Simulation summary

Compound & Symmetry & Case & Method & Remark & Result \\
\hline
the first transition state in the aqueous cleavage of the Si-O bond of Si(OH)3-OSiH3 (a cluster model of SiO2) by HF & - & 6 further explicit waters, etchant at 1 mol/L, associative path; at this point: Si-F forms & B3LYP-D4/C-PCM & - & Si-O distance (bond to the leaving group) 1.678 Å; magnitude of the imaginary frequency 155 cm-1; Si-F distance (forming bond) 2.188 Å; angle between the forming bond and the bond to the leaving group 174 degrees \\
pseudomorphic Zn on Ru(0001) & - & - & RPBE & the same calculation in r2SCAN+rVV10 missed its lab check on wetting & energy per atom to add monolayer 1 from the unstrained bulk metal (negative if it wets) -0.72 eV; energy per atom to add monolayer 2 from the unstrained bulk metal -0.12 eV; energy per atom to add monolayer 3 from the unstrained bulk metal -0.05 eV; change in surface energy from the first monolayer, against the bulk metal -1.77 J/m²; binding energy per atom of the first monolayer against free atoms (positive if bound) 1.46 eV; energy per atom to bury the first monolayer under the substrate's top layer 0.90 eV \\
aqueous equilibrium [TaO(OH)4(H2O)]⁻ + C4H6O6 ⇌ [Ta(C4H3O6)(OH)3]⁻ + 3 H2O & - & ligand, in any protonation state: L-tartrate & ωB97M-V/C-PCM//B3LYP-D4 with no outer waters & not checked against measurements, and ωB97M-V/SMD's mean absolute error on binding constants is 8.1 log units & log10 of the equilibrium constant at 25 °C 20.7 \\
alpha-quartz SiO2 & P3221 & P on Si's site next to a vacancy of O, charge -1, atom: O with 1 Si at 1.63 Å and 1 P at 1.67 Å, 1.5 Å from the defect & HSE06 ΔSCF on r2SCAN geometries & such values missed their lab check & core-level O 1s binding-energy shift (relative to the perfect crystal) -1.29 eV \\
amorphous Ga2O3 & - & Ga atom (bonded to 5 O; 3.81 Å from the defect) at interstitial H (charge -1; as H on metal; nearest metals Ga at 1.6 Å, Ga at 2.3 Å, Ga at 2.6 Å, Ga at 2.7 Å and Ga at 3.1 Å) & LAK on r2SCAN geometries & such values missed their lab check; a learned potential made the glass; usually not the lowest form at this charge; includes a lasting rearrangement of the glass & quadrupole coupling C_Q of ⁷¹Ga -18.5 MHz \\
t-ZrO2 (space group P42/nmc) co-doped with 6.25% La and 3.12% Si on cation sites plus 1.56% compensating V_O per O site & - & stress-free, Zr29La2SiO63 SQS supercell, one configuration & LDA & the same calculation in r2SCAN+rVV10 missed its lab check & mean static permittivity (at fixed strain) 33.2; lowest principal static permittivity (at fixed strain) 23.4; middle principal static permittivity (at fixed strain) 37.6; highest principal static permittivity (at fixed strain) 38.6 \\
AlN & - & Pt replacing Al (PtAl), charge state -3, Pt relaxed off-center & r2SCAN & - & distance from Pt to N (the 3rd to 4th nearest N among the neighbors of Pt and of its starting site) 2.50 Å; stretching force constant between Pt and N (the 3rd to 4th nearest N among the neighbors of Pt and of its starting site) 1.6 eV/Å² \\
amorphous In-Zn oxide (In:Zn = 1:2) & - & O atom (bonded to 4 Zn; 3.77 Å from the defect) at an O vacancy holding two H (charge 0; as two H on metals; the missing O was bonded to 2 In and 2 Zn; nearest metals Zn at 1.9 Å, In at 2.1 Å, In at 2.2 Å, Zn at 3.0 Å and Zn at 3.3 Å) & r2SCAN & not checked against measurements; a learned potential made the glass; with the core hole its sign may differ & initial-state O 1s binding-energy shift (relative to its element's mean in the defect-free film) 0.45 eV; initial-state O 1s binding-energy shift (relative to the same atom without the defect) 0.01 eV \\